First-principles data

AsKSn [P6_3mc], constrained to the KSnSb lattice by PBEsol (remark: doubtful: the gap is so narrow that the bands may be inverted) -> mean electron effective mass 0.17 electron masses
AgCuIn2Ni2 [P-6m2] by r2SCAN -> volume 15.3 Å³ per atom